Relaxed structures from a DFT study of a Si vacancy near the interface of SiO2 on the polar faces of 4H-SiC (model 3)

They can include metastable forms and reference structures, such as a clean host or a free molecule. Learned potentials proposed many of the starting structures, and made any amorphous part.

A periodic cell (C91H8O62Si118, net moment 2 μB), relaxed in HSE06:
279
Lattice="11.0972 0 0 -0.4268 11.089 0 -0.2774 0.1456 26.3739" pbc="T T T"
C 4.122 4.468 0.635
C 3.278 7.458 0.609
C 8.037 0.766 0.698
C 5.034 1.502 0.736
C 7.137 3.739 0.706
C 5.513 9.618 0.707
C 0.042 0.035 0.769
C 1.965 2.162 0.787
C 10.136 2.991 0.758
C 1.161 5.198 0.776
C 9.302 5.941 0.814
C 6.314 6.677 0.794
C 0.337 8.146 0.814
C 8.516 8.956 0.835
C 2.415 10.388 0.85
Si 9.776 1.244 1.303
Si 6.742 2.003 1.342
Si 3.725 2.729 1.282
Si 8.852 4.218 1.349
Si 5.849 4.948 1.342
Si 2.873 5.716 1.297
Si 5.014 7.91 1.327
Si 4.191 10.858 1.308
Si 0.731 3.477 1.371
Si -0.101 6.43 1.395
Si 8.034 7.178 1.367
Si 2.033 8.634 1.391
Si 10.234 9.423 1.424
Si 7.18 10.159 1.39
Si 1.631 0.519 1.643
C 9.734 1.256 3.225
C 6.738 1.991 3.231
C 3.742 2.738 3.214
C 8.856 4.21 3.241
C 5.866 4.938 3.238
C 2.897 5.705 3.208
C 8.024 7.189 3.247
C 5.013 7.904 3.222
C 4.175 10.86 3.221
C 0.751 3.481 3.26
C -0.093 6.431 3.278
C 2.044 8.639 3.275
C 10.183 9.404 3.298
C 7.17 10.137 3.26
C 1.622 0.519 3.43
Si 6.308 0.274 3.875
Si 3.352 1.022 3.907
Si 0.321 1.772 3.92
Si 8.44 2.486 3.872
Si 5.467 3.21 3.892
Si 2.466 3.978 3.857
Si 10.557 4.71 3.895
Si 7.582 5.45 3.859
Si 4.599 6.175 3.871
Si 1.618 6.917 3.89
Si 9.732 7.674 3.892
Si 6.728 8.402 3.857
Si 3.748 9.137 3.875
Si 8.886 10.63 3.885
Si 0.775 9.862 3.957
C 7.587 5.459 5.745
C 6.726 8.391 5.74
C 6.303 0.247 5.768
C 3.339 1.022 5.787
C 0.338 1.772 5.789
C 8.446 2.492 5.77
C 5.5 3.187 5.834
C 2.469 3.978 5.753
C 10.55 4.717 5.8
C 4.616 6.162 5.778
C 1.62 6.921 5.779
C 9.728 7.68 5.778
C 3.742 9.135 5.763
C 0.769 9.881 5.826
C 8.874 10.631 5.771
Si 1.619 0.537 6.409
Si 9.736 1.274 6.377
Si 3.752 2.75 6.391
Si 0.753 3.499 6.399
Si 8.823 4.225 6.411
Si 5.921 4.931 6.419
Si 2.903 5.693 6.395
Si -0.093 6.447 6.401
Si 8.017 7.184 6.37
Si 5.023 7.902 6.379
Si 2.042 8.643 6.417
Si 10.149 9.402 6.414
Si 7.159 10.104 6.359
Si 4.169 10.857 6.385
Si 6.802 1.902 6.518
C 9.732 1.29 8.238
C 8.023 7.222 8.246
C 7.141 10.116 8.231
C 1.6 0.553 8.297
C 3.69 2.78 8.256
C 0.706 3.526 8.28
C 8.682 4.269 8.322
C 6.032 4.914 8.33
C 2.921 5.702 8.279
C -0.087 6.469 8.283
C 5.01 7.916 8.259
C 2.026 8.655 8.301
C 10.145 9.425 8.298
C 4.13 10.847 8.254
Si 7.984 0.798 8.682
Si 4.907 1.5 8.847
Si 10.983 0.064 8.922
Si 1.999 2.291 8.923
Si 10.069 3.025 8.877
Si 4.212 4.463 8.906
Si 1.188 5.237 8.916
Si 9.29 6.002 8.886
Si 6.332 6.726 8.875
Si 3.308 7.429 8.924
Si 0.322 8.195 8.945
Si 8.444 8.929 8.91
Si 5.433 9.647 8.869
Si 2.435 10.386 8.915
C 7.258 4.185 8.965
C 7.168 3.86 10.47
C 7.96 0.826 10.593
C 4.961 1.556 10.717
C 10.132 3.021 10.739
C 6.314 6.761 10.737
C 5.423 9.673 10.744
C 10.963 0.089 10.822
C 2.024 2.309 10.821
C 4.137 4.504 10.783
C 1.169 5.262 10.81
C 9.318 6.03 10.758
C 3.291 7.448 10.828
C 8.445 8.939 10.813
C 2.438 10.423 10.801
C 0.328 8.234 10.859
Si 6.703 2.091 11.127
Si 8.871 4.292 11.26
Si 5.87 5.028 11.256
Si 7.135 10.187 11.316
Si 1.588 0.58 11.425
Si 9.631 1.324 11.362
Si 0.722 3.539 11.398
Si 8.017 7.196 11.426
Si 5.013 7.948 11.375
Si 4.155 10.916 11.364
Si 3.741 2.797 11.454
Si 2.865 5.72 11.471
Si -0.09 6.507 11.457
Si 2.04 8.716 11.484
Si 10.136 9.465 11.498
C 6.712 2.069 12.954
C 8.892 4.297 13.081
C 5.855 5.022 13.068
C 5.021 7.918 13.243
C 7.132 10.165 13.195
C 4.185 10.923 13.244
C 1.591 0.62 13.304
C 9.584 1.336 13.291
C 0.692 3.551 13.273
C 8.018 7.146 13.346
C 3.785 2.809 13.427
C 2.86 5.705 13.431
C -0.068 6.523 13.373
C 2.074 8.755 13.414
C 10.142 9.496 13.454
Si 6.326 0.403 13.685
Si 0.215 1.826 13.802
Si 8.263 2.692 13.779
Si 5.643 3.334 13.816
Si 7.525 5.297 13.841
Si 4.636 6.17 13.834
Si 6.733 8.404 13.799
Si 3.349 1.053 13.897
Si 10.497 4.796 13.862
Si 3.85 9.2 13.936
Si 8.762 10.703 13.95
Si 2.375 3.939 14.023
Si 1.645 7.03 14.027
Si 9.705 7.721 13.998
Si 0.794 10.025 14.048
C 7.147 3.74 15.036
O 6.477 0.668 15.296
O 0.052 1.887 15.413
O 4.895 5.961 15.441
O 6.709 8.33 15.424
O 3.409 0.858 15.518
O 10.182 4.867 15.493
H 9.689 7.695 15.479
O 2.024 3.645 15.647
O 4.215 9.177 15.565
O 8.44 10.726 15.582
O 1.76 7.235 15.663
O 0.997 10.268 15.692
H 7.147 3.711 16.12
Si 5.547 8.796 16.446
Si 7.095 11.174 16.386
Si 0.978 2.661 16.481
Si 2.38 0.189 16.571
Si 4.739 6.082 17.036
Si 10.508 4.91 17.077
Si 1.87 6.776 17.211
O 6.262 10.035 17.204
O 1.671 1.464 17.299
O 7.9 1.244 17.427
O 3.203 5.916 17.442
O -0.032 3.442 17.472
O 0.614 5.863 17.473
O 5.24 7.573 17.456
O 5.525 4.897 17.782
O 2.699 10.558 17.797
O 9.34 5.529 18.018
O 1.83 7.85 18.418
Si 7.61 1.679 18.934
O 7.047 3.191 18.994
Si 5.738 4.121 19.183
Si 9.632 6.289 19.447
O 10.525 7.657 19.435
Si 2.586 10.548 19.411
O 4.477 3.195 19.604
O 6.537 0.695 19.658
Si 0.928 8.224 19.723
O 9.003 1.585 19.756
O 1.174 9.834 19.836
O 3.841 9.632 19.898
O 3.074 0.957 20.043
O 8.182 6.708 20.002
O 6.001 5.229 20.325
O 10.404 5.19 20.367
O 5.879 7.876 20.51
Si 3.857 2.201 20.736
Si 6.781 6.565 20.782
Si 4.781 8.951 21.024
O 1.378 7.63 21.174
Si 6.288 0.617 21.269
Si 9.071 1.66 21.364
O 5.039 1.563 21.641
O 2.939 3.07 21.735
O 5.59 10.178 21.723
O 9.476 3.145 21.795
Si 10.367 4.481 21.816
O 10.114 0.613 22.004
O 7.611 1.245 21.954
O 3.818 8.159 22.041
O 2.822 5.713 22.101
Si 2.489 7.287 22.303
O 0.717 4.167 22.428
O 7.119 6.382 22.358
Si 2.316 4.266 22.619
O 9.621 5.495 22.803
O 8.782 9.604 23.293
Si 8.24 5.972 23.437
Si 9.509 11.042 23.461
O 2.046 7.588 23.869
O -0.119 11.053 24.134
O 2.712 4.181 24.204
O 8.671 7.247 24.31
Si 8.083 8.715 24.448
O 9.018 0.796 24.477
O 7.718 4.913 24.509
O 6.477 8.614 24.552
O 7.164 2.416 24.695
O 5.264 4.073 24.651
O 3.984 9.078 24.716
O 5.954 11.091 24.708
O 4.087 6.371 24.79
Si 3.912 4.79 25.135
Si 3.186 7.703 25.072
Si 7.594 0.973 25.22
Si 6.751 3.854 25.227
Si 5.4 9.653 25.227
Si 0.831 0.388 25.591
O 1.384 1.954 25.756
O 8.565 9.388 25.826
O 1.747 10.537 25.816
H 4.76 1.638 26.012
H 9.895 3.162 26.035
H 0.833 5.336 26.052
H 9.058 6.101 26.099
H 6.05 6.812 26.074
H 0.056 8.297 26.092

A periodic cell (C182H16O124Si237, charge +2), relaxed in HSE06:
559
Lattice="10.6704 11.089 0 -11.524 11.089 0 -0.2774 0.1456 26.3739" pbc="T T T"
C 4.112 4.483 0.627
C 3.272 7.472 0.604
C 3.686 15.577 0.608
C 2.838 18.568 0.594
C -0.97 3.005 0.742
C -5.596 9.64 0.688
C 5.501 9.633 0.7
C -3.496 11.871 0.684
C 7.599 11.87 0.686
C -6.502 12.606 0.721
C 4.595 12.607 0.713
C -4.4 14.844 0.699
C 6.705 14.847 0.682
C 0.032 0.047 0.761
C 1.954 2.174 0.768
C 1.154 5.214 0.766
C -1.802 5.959 0.804
C -4.79 6.702 0.766
C 6.303 6.697 0.788
C 0.33 8.165 0.804
C -2.591 8.97 0.824
C 8.505 8.971 0.825
C -8.695 10.403 0.843
C 2.405 10.406 0.845
C -0.397 11.138 0.764
C 1.52 13.266 0.765
C -1.404 14.095 0.752
C 0.717 16.301 0.763
C -2.238 17.046 0.812
C -0.104 19.249 0.809
Si 3.279 13.835 1.242
Si 0.723 3.49 1.349
Si -2.253 4.235 1.327
Si 2.864 5.733 1.284
Si -6.094 7.932 1.299
Si 5.003 7.93 1.32
Si -6.919 10.873 1.286
Si 4.181 10.877 1.291
Si -1.761 12.346 1.287
Si 9.339 12.346 1.283
Si -4.793 13.106 1.317
Si 6.305 13.111 1.314
Si -7.814 13.832 1.255
Si -2.687 15.322 1.336
Si -5.688 16.058 1.32
Si 5.415 16.062 1.302
Si 2.431 16.821 1.268
Si -0.108 6.449 1.378
Si -3.072 7.194 1.351
Si 2.026 8.65 1.38
Si -0.873 9.438 1.412
Si -3.928 10.173 1.368
Si 7.169 10.176 1.376
Si 0.29 14.581 1.357
Si -0.542 17.533 1.385
Si -3.504 18.288 1.358
Si 1.593 19.737 1.378
Si -1.303 20.528 1.414
Si -9.907 11.624 1.631
Si 1.192 11.626 1.632
C 0.747 3.491 3.242
C -2.245 4.229 3.223
C 2.89 5.722 3.202
C -3.084 7.204 3.236
C -6.095 7.928 3.198
C 5.005 7.927 3.223
C -3.937 10.149 3.247
C 7.162 10.157 3.25
C -6.937 10.874 3.207
C 4.162 10.879 3.208
C -1.807 12.359 3.223
C 9.298 12.359 3.208
C -4.804 13.096 3.218
C 6.294 13.105 3.206
C -7.799 13.842 3.191
C 3.284 13.843 3.173
C -2.684 15.313 3.24
C -5.668 16.054 3.22
C 5.425 16.06 3.196
C 2.448 16.809 3.184
C -3.514 18.301 3.244
C -0.096 6.452 3.263
C 2.037 8.657 3.271
C -0.924 9.417 3.292
C 0.303 14.583 3.254
C -0.538 17.533 3.274
C 1.603 19.743 3.267
C -1.353 20.509 3.293
C -9.914 11.624 3.422
C 1.179 11.625 3.424
Si 2.455 3.996 3.836
Si -3.527 5.463 3.835
Si -4.381 8.413 3.84
Si -5.231 11.367 3.835
Si 5.868 11.383 3.849
Si -3.1 13.588 3.846
Si 8.006 13.592 3.838
Si -6.085 14.331 3.83
Si 5.001 14.337 3.819
Si 2.02 15.082 3.834
Si -3.954 16.564 3.839
Si 4.148 17.291 3.827
Si 0.305 1.787 3.909
Si -0.536 4.729 3.864
Si 4.589 6.2 3.857
Si 1.612 6.936 3.88
Si -1.374 7.686 3.88
Si 6.718 8.431 3.854
Si -7.364 9.15 3.854
Si 3.739 9.161 3.869
Si 0.765 9.876 3.948
Si -2.222 10.639 3.871
Si 8.874 10.649 3.876
Si -8.187 12.126 3.886
Si 2.911 12.13 3.889
Si -0.122 12.874 3.913
Si -0.981 15.814 3.885
Si 1.174 18.02 3.873
Si -1.804 18.783 3.883
Si 0.335 20.966 3.946
C 2.469 3.994 5.74
C -3.524 5.463 5.733
C -4.382 8.404 5.734
C 6.72 8.432 5.749
C -7.368 9.15 5.75
C -5.233 11.348 5.747
C 5.868 11.381 5.744
C 8.005 13.596 5.738
C 5.003 14.338 5.721
C 2.013 15.08 5.741
C -3.945 16.579 5.734
C 4.148 17.29 5.726
C 0.319 1.785 5.79
C -0.523 4.733 5.759
C 4.617 6.186 5.777
C 1.625 6.939 5.776
C -1.376 7.685 5.772
C 3.741 9.162 5.766
C 0.76 9.891 5.823
C -2.235 10.637 5.766
C 8.866 10.647 5.769
C -8.193 12.126 5.774
C 2.894 12.126 5.777
C -0.119 12.87 5.793
C -3.113 13.592 5.787
C -6.064 14.327 5.773
C -0.999 15.813 5.801
C 1.17 18.025 5.768
C -1.807 18.787 5.775
C 0.332 20.985 5.821
Si -3.94 10.111 6.346
Si -4.815 13.052 6.317
Si 6.289 13.11 6.348
Si 5.432 16.062 6.345
Si 0.759 3.509 6.383
Si -2.234 4.236 6.354
Si 2.903 5.709 6.386
Si -0.087 6.456 6.389
Si -3.088 7.182 6.36
Si -6.091 7.914 6.361
Si 5.021 7.931 6.375
Si 2.044 8.661 6.414
Si -0.952 9.402 6.407
Si 7.153 10.155 6.37
Si -6.945 10.862 6.359
Si 4.169 10.889 6.383
Si -9.918 11.638 6.398
Si 1.179 11.634 6.402
Si -1.813 12.36 6.372
Si 9.283 12.374 6.383
Si -7.787 13.855 6.359
Si 3.302 13.857 6.369
Si 0.307 14.596 6.394
Si -2.724 15.342 6.393
Si -5.601 16.054 6.386
Si 2.45 16.798 6.374
Si -0.537 17.549 6.389
Si -3.515 18.309 6.361
Si 1.603 19.744 6.404
Si -1.383 20.509 6.411
C -2.22 4.246 8.236
C -3.079 7.191 8.243
C -6.094 7.912 8.248
C -3.955 10.106 8.23
C -6.936 10.856 8.237
C -1.85 12.386 8.241
C 6.285 13.111 8.231
C -7.743 13.862 8.235
C 5.43 16.067 8.231
C -3.503 18.326 8.248
C 0.783 3.513 8.273
C 2.945 5.704 8.276
C -0.068 6.469 8.279
C 5.02 7.92 8.263
C 2.042 8.669 8.302
C -0.955 9.418 8.297
C 7.155 10.152 8.259
C 4.156 10.888 8.265
C -9.909 11.647 8.292
C 1.16 11.645 8.296
C 9.292 12.374 8.258
C 3.281 13.86 8.25
C 0.269 14.609 8.281
C -2.889 15.34 8.329
C -5.451 15.967 8.331
C 2.44 16.803 8.264
C -0.534 17.555 8.278
C 1.602 19.752 8.293
C -1.374 20.52 8.303
Si -3.941 3.752 8.832
Si -3.498 11.785 8.827
Si -6.579 12.559 8.841
Si -0.106 0.069 8.931
Si 2.049 2.28 8.92
Si -0.943 3.005 8.874
Si 1.21 5.234 8.917
Si -1.784 5.972 8.878
Si -4.788 6.698 8.86
Si 6.348 6.767 8.894
Si 3.317 7.436 8.931
Si 0.337 8.193 8.947
Si -2.644 8.891 8.914
Si 8.449 8.95 8.925
Si -5.661 9.621 8.869
Si 5.448 9.667 8.89
Si -8.656 10.389 8.911
Si 2.453 10.402 8.92
Si -0.543 11.141 8.931
Si 7.579 11.884 8.862
Si 4.566 12.628 8.872
Si 1.585 13.375 8.921
Si -1.451 14.105 8.901
Si -7.302 15.559 8.92
Si 3.718 15.573 8.886
Si 0.74 16.326 8.917
Si -2.237 17.134 8.906
Si 2.872 18.513 8.919
Si -0.105 19.291 8.949
C -4.254 15.307 8.977
C -4.337 14.964 10.438
C -0.942 3.002 10.748
C -3.933 3.761 10.692
C -4.778 6.718 10.733
C 6.324 6.755 10.745
C -5.655 9.649 10.743
C -3.532 11.88 10.666
C 7.578 11.871 10.731
C -6.514 12.639 10.687
C -0.109 0.079 10.837
C 4.145 4.498 10.784
C 1.183 5.251 10.81
C -1.774 5.992 10.759
C 3.302 7.442 10.834
C -2.644 8.914 10.816
C 5.442 9.667 10.769
C -8.635 10.419 10.794
C 2.451 10.416 10.809
C -0.551 11.163 10.83
C 4.563 12.634 10.752
C -9.467 13.387 10.817
C 1.612 13.387 10.823
C -1.377 14.089 10.752
C 3.715 15.584 10.776
C 0.746 16.342 10.81
C -2.195 17.111 10.763
C 2.871 18.526 10.823
C -3.065 20.013 10.834
C 0.337 8.219 10.862
C -0.085 19.316 10.861
Si -4.792 13.161 11.153
Si -2.215 4.255 11.303
Si -5.223 4.989 11.297
Si 6.293 13.121 11.278
Si -2.615 15.369 11.269
Si -5.664 16.119 11.265
Si 0.742 3.528 11.408
Si -3.075 7.162 11.428
Si -6.074 7.915 11.377
Si 5.018 7.948 11.396
Si -3.951 10.139 11.356
Si 7.154 10.157 11.388
Si -6.916 10.892 11.362
Si 4.168 10.907 11.393
Si -9.914 11.659 11.433
Si 1.176 11.659 11.435
Si -1.857 12.394 11.408
Si 9.241 12.395 11.427
Si 0.317 14.617 11.409
Si 2.868 5.719 11.481
Si -0.085 6.487 11.463
Si -9.041 8.709 11.485
Si 2.048 8.71 11.495
Si -0.95 9.444 11.51
Si -7.761 13.881 11.457
Si 3.332 13.877 11.468
Si 2.447 16.798 11.475
Si -0.498 17.591 11.469
Si -3.494 18.277 11.451
Si -1.37 20.545 11.518
C -4.794 13.154 12.959
C -2.187 4.272 13.121
C -5.241 5.003 13.108
C 6.288 13.101 13.084
C -2.623 15.371 13.078
C -5.652 16.098 13.067
C -6.066 7.899 13.242
C -3.954 10.14 13.218
C -6.892 10.917 13.233
C 0.715 3.536 13.281
C -3.07 7.125 13.348
C 5.032 7.899 13.26
C 7.143 10.128 13.256
C 4.19 10.9 13.273
C -9.909 11.699 13.307
C 1.173 11.696 13.311
C -1.924 12.411 13.318
C 9.186 12.41 13.348
C 0.275 14.628 13.28
C 2.872 5.692 13.429
C -0.058 6.504 13.378
C -9.007 8.748 13.407
C 2.083 8.741 13.423
C -7.714 13.885 13.42
C 3.365 13.887 13.443
C 2.439 16.783 13.429
C -0.483 17.601 13.379
C -3.491 18.216 13.362
C -0.945 9.479 13.462
C -1.363 20.571 13.471
Si -5.182 11.476 13.692
Si 0.243 1.815 13.833
Si -2.816 2.674 13.849
Si 4.643 6.155 13.845
Si -4.356 8.375 13.818
Si 6.743 8.374 13.84
Si 5.899 11.441 13.773
Si -0.193 12.905 13.824
Si -3.242 13.771 13.796
Si -5.867 14.415 13.827
Si -3.984 16.375 13.848
Si -0.582 4.777 13.885
Si -3.561 5.28 13.866
Si -6.46 6.157 13.855
Si -7.232 9.188 13.931
Si -8.156 12.13 13.9
Si 2.93 12.13 13.916
Si 5.222 14.408 13.878
Si -1.016 15.873 13.871
Si 2.394 3.93 14.027
Si 1.653 7.017 14.037
Si -1.383 7.7 14.004
Si 3.857 9.18 13.964
Si -2.321 10.682 13.972
Si 8.78 10.682 13.995
Si 1.958 15.02 14.034
Si 1.235 18.113 14.03
Si -1.802 18.797 14.015
Si -10.282 10.016 14.059
Si 0.805 10.012 14.061
C -4.363 14.821 15.039
C -3.935 3.75 15.088
O -5.027 11.763 15.292
O 0.103 1.884 15.441
O 4.897 5.916 15.443
O -4.388 8.295 15.439
O 6.035 11.661 15.384
O -0.362 12.978 15.429
O -0.889 4.841 15.51
O -6.226 5.966 15.46
H -1.405 7.675 15.485
O 6.715 8.263 15.458
O -8.082 11.935 15.515
O 2.982 11.944 15.534
O -1.364 15.932 15.489
H -1.821 18.766 15.495
O 2.068 3.641 15.649
O -6.866 9.183 15.552
O 4.239 9.152 15.587
O -2.65 10.712 15.596
O 8.462 10.687 15.623
O 1.782 7.227 15.666
O -10.071 10.269 15.696
O 1.002 10.265 15.7
O 1.605 14.735 15.654
O 1.363 18.336 15.656
H -4.364 14.798 16.123
H -3.93 3.747 16.172
Si -3.996 11.171 16.398
Si 1.028 2.664 16.506
Si 5.56 8.748 16.484
Si -5.551 8.786 16.454
Si 7.118 11.109 16.452
Si 0.563 13.754 16.501
Si -9.107 11.272 16.581
Si 1.955 11.274 16.59
Si 4.73 6.034 17.044
Si -0.575 4.897 17.097
Si -6.379 6.081 17.058
Si -1.028 15.999 17.078
Si 1.878 6.771 17.221
O -4.835 10.03 17.199
Si 1.439 17.873 17.209
O 6.306 9.953 17.265
O -9.795 12.556 17.312
O 1.25 12.554 17.314
O 3.19 5.877 17.439
O -3.628 12.337 17.427
O 0.16 16.982 17.426
O 0.024 3.447 17.495
O 0.6 5.889 17.47
O 5.226 7.521 17.475
O -5.884 7.577 17.469
O 7.502 12.285 17.465
O -0.446 14.544 17.481
O 2.755 16.994 17.457
O -8.366 10.544 17.799
O 2.7 10.55 17.807
O -6.005 15.936 17.776
O 5.086 15.99 17.793
O -1.757 5.502 18.024
O -2.193 16.61 18.021
O 1.848 7.843 18.427
O 1.397 18.945 18.412
Si -3.913 12.759 18.942
Si 7.183 12.764 18.954
O -4.468 14.273 19.015
O 6.604 14.269 18.963
Si -5.783 15.195 19.196
Si 5.303 15.2 19.187
Si -1.465 6.278 19.448
O -0.57 7.645 19.425
Si -8.501 10.54 19.416
Si 2.577 10.545 19.424
Si -1.901 17.383 19.447
O -1.004 18.748 19.422
O -7.041 14.272 19.623
O 4.043 14.275 19.605
Si 0.926 8.216 19.723
O -4.987 11.772 19.658
O 6.115 11.779 19.679
O -2.513 12.652 19.747
Si 0.492 19.321 19.716
O -9.925 9.84 19.823
O 1.163 9.827 19.834
O 8.571 12.718 19.785
O -7.253 9.619 19.904
O 3.833 9.636 19.913
O -2.915 6.696 20.001
O -8.442 12.036 20.048
O 2.632 12.044 20.049
O -3.35 17.808 19.992
O -5.09 5.209 20.334
O -5.528 16.327 20.314
O -0.687 5.179 20.363
O -1.13 16.289 20.373
O -5.222 7.856 20.516
O 5.872 7.886 20.503
Si 3.42 13.286 20.741
Si -4.313 6.549 20.785
Si -7.662 13.276 20.752
Si -4.75 17.665 20.772
Si -6.313 8.937 21.03
Si 4.775 8.952 21.034
O 1.373 7.623 21.173
O 0.942 18.729 21.165
Si -5.231 11.691 21.27
Si 5.853 11.704 21.288
Si -2.445 12.735 21.355
Si 8.625 12.789 21.392
O 4.599 12.647 21.649
O -5.497 10.162 21.725
O 5.581 10.176 21.742
O -6.479 12.633 21.652
O 2.503 14.162 21.733
O -1.67 3.19 21.838
Si -0.732 4.496 21.824
O -8.58 14.144 21.752
O -2.044 14.221 21.779
Si -1.166 15.563 21.814
O -3.904 12.32 21.95
O 3.816 8.146 22.045
O -7.283 8.156 22.048
O -1.402 11.688 21.994
O 9.686 11.75 22.016
O 7.172 12.342 21.977
O 2.812 5.702 22.101
O 2.38 16.809 22.095
Si 2.484 7.277 22.299
O -4.41 17.488 22.349
Si 2.049 18.383 22.295
O 0.711 4.143 22.426
O -3.97 6.367 22.361
O 0.281 15.258 22.431
Si 2.308 4.254 22.619
Si 1.88 15.36 22.611
O -1.434 5.562 22.796
O -1.924 16.556 22.814
O -2.313 9.588 23.282
O 8.747 9.645 23.285
Si -2.836 5.971 23.431
Si -1.59 11.028 23.446
Si -3.292 17.083 23.429
Si 9.495 11.071 23.459
O 2.04 7.581 23.868
O 1.598 18.696 23.859
O -11.229 11.046 24.129
O -0.126 11.041 24.129
O 2.696 4.185 24.209
O 2.289 15.281 24.195
O -2.468 7.242 24.341
O -2.828 18.365 24.28
Si -3.029 8.721 24.441
Si -3.444 19.819 24.437
O -3.312 4.864 24.48
O -4.637 8.653 24.535
O -2.511 11.869 24.464
O 8.594 11.923 24.486
O -3.847 16.066 24.53
O 6.476 8.597 24.567
O 4.856 15.235 24.621
O -7.135 9.113 24.706
O 3.979 9.081 24.71
O -5.167 11.134 24.698
O 5.965 11.074 24.693
O -4.316 13.542 24.684
O 6.67 13.492 24.687
O -6.277 15.142 24.651
O 4.09 6.374 24.789
O 3.646 17.496 24.776
Si 3.902 4.793 25.123
Si -7.93 7.733 25.052
Si 3.182 7.705 25.061
Si 3.486 15.912 25.107
Si 5.398 9.648 25.217
Si -5.716 9.688 25.203
Si -3.931 12.081 25.197
Si 7.156 12.067 25.206
Si -4.781 14.964 25.215
Si 6.329 14.955 25.198
Si -10.704 11.481 25.578
Si 0.389 11.487 25.578
O 1.373 1.958 25.744
O 0.923 13.058 25.741
O -2.541 9.4 25.817
O 8.564 9.401 25.819
O -9.363 10.542 25.812
O 1.737 10.557 25.814
H -1.211 3.175 26.019
H 0.83 5.354 26.042
H -5.048 6.851 26.045
H -6.774 12.74 25.997
H 4.325 12.734 25.989
H -1.646 14.265 26.029
H 0.378 16.435 26.039
H -2.046 6.124 26.089
H 6.042 6.84 26.067
H 0.052 8.321 26.081
H -2.486 17.206 26.096
H -0.386 19.397 26.086
